[r2SCAN0] BaCu2SnS4 (P3_121, no. 152): net magnetization = 0.00 μ_B/atom